{"compound": "a-SiO2 slab with 4.1 surface OH per nm²", "system": "reaction O-H* + TiI4 → O-TiI3* + HI, 1.45 nm² slab cell, gas phase at 10 Pa", "method": "transition-state theory on HSE06-D3(BJ)//r2SCAN+rVV10", "remark": "r2SCAN+rVV10 missed its lab check on sticking probabilities; a lower path may exist; one patch of a glass that a learned potential made; the slab has a lower form", "log10 of the net rate per site in s⁻¹, ignoring competing reactions (150 °C)": 4.0, "log10 of the net rate per site in s⁻¹, ignoring competing reactions (250 °C)": 3.8, "log10 of the net rate per site in s⁻¹, ignoring competing reactions (350 °C)": 3.1, "log10 of the net rate per site in s⁻¹, ignoring competing reactions (450 °C)": 2.4}
{"compound": "amorphous HfO2 with 6.7 OH per nm²", "system": "reaction [C6H5S]* + HfCp(NMe2)3 → NMe2* + [C6H5S]Hf(C5H5)(NMe2)2 (HfCp(NMe2)3 = (cyclopentadienyl)tris(dimethylamido)hafnium) at a full inhibitor layer of benzenethiol (bound by PhSH + OH* → C6H5S* + H2O; 4.2 per nm²), less one molecule per cell,, 1.19 nm² cell, gas at 10 Pa", "method": "transition-state theory on HSE06-D3(BJ)//r2SCAN+rVV10", "remark": "not checked against measurements; from a constrained structure, not a true saddle; one patch of a glass that a learned potential made; with estimated vibrations", "log10 of the net rate per site in s⁻¹, ignoring competing reactions (150 °C)": -16.5, "log10 of the net rate per site in s⁻¹, ignoring competing reactions (250 °C)": -14.8, "log10 of the net rate per site in s⁻¹, ignoring competing reactions (350 °C)": -13.5}
{"compound": "amorphous Si3N4 surface with 4.3 NH2 nm⁻² and 4.3 NH nm⁻²", "system": "reaction N-H* + SiMe2Cl2 → N-SiMe2Cl* + HCl (SiMe2Cl2 = dichlorodimethylsilane), 1.16 nm² slab cell, gas phase at 10 Pa", "method": "transition-state theory on r2SCAN+rVV10", "remark": "this method missed its lab check on sticking probabilities; its edge-sharing tetrahedra may be unusually reactive; one patch of a glass that a learned potential made; other bonds change too; the adsorbed by-product has given its proton to another atom; the slab has a lower form", "log10 of the net rate per site in s⁻¹, ignoring competing reactions (150 °C)": -2.4, "log10 of the net rate per site in s⁻¹, ignoring competing reactions (250 °C)": -2.1, "log10 of the net rate per site in s⁻¹, ignoring competing reactions (350 °C)": -1.9, "log10 of the net rate per site in s⁻¹, ignoring competing reactions (450 °C)": -1.7}
{"compound": "amorphous Al2O3 with 7.2 OH per nm²", "system": "reaction O-[C3H9Si]* + GaMe3 → O-GaMe2* + [C3H9Si]Me (GaMe3 = trimethylgallium) at a full inhibitor layer of (dimethylamino)trimethylsilane (bound by SiMe3(NMe2) + H* → SiC3H9* + C2H7N; 2.7 per nm²), less one molecule per cell,, 1.11 nm² cell, gas at 10 Pa", "method": "transition-state theory on r2SCAN+rVV10", "remark": "not checked against measurements; an unconfirmed saddle; one patch of a glass that a learned potential made; the slab has a lower form; with estimated vibrations", "log10 of the net rate per site in s⁻¹, ignoring competing reactions (150 °C)": -15.2, "log10 of the net rate per site in s⁻¹, ignoring competing reactions (250 °C)": -12.7, "log10 of the net rate per site in s⁻¹, ignoring competing reactions (350 °C)": -11.0}
{"compound": "bare W(110)", "system": "reaction [C5H14NSi]* + Mo(MeCp)(CO)2(NO) → MeCp* + [C5H14NSi]Mo(CO)2(NO)* (Mo(MeCp)(CO)2(NO) = dicarbonyl(methylcyclopentadienyl)(nitrosyl)molybdenum) at a full inhibitor layer of (dimethylamino)trimethylsilane (bound by SiMe3(NMe2) → SiC5H14N* + ½ H2; 2.0 per nm²), 1.48 nm² cell, gas at 10 Pa", "method": "transition-state theory on rev-vdW-DF2//r2SCAN+rVV10", "remark": "not checked against measurements; from a constrained structure, not a true saddle; the final products' energy is unknown; with estimated vibrations", "log10 of the net rate per site in s⁻¹, ignoring competing reactions (150 °C)": -40.2, "log10 of the net rate per site in s⁻¹, ignoring competing reactions (250 °C)": -33.5, "log10 of the net rate per site in s⁻¹, ignoring competing reactions (350 °C)": -28.9}